DFT results

Task: estimate the r2SCAN+rVV10 result for Ta2SbO7 (Pna21).
Answer: calculated band gap E_g 2.29 eV

Task: estimate the r2SCAN result for Co3 Cu2 Pr1 (P6/mmm, #191).
Answer: volume 14.8 Å³ per atom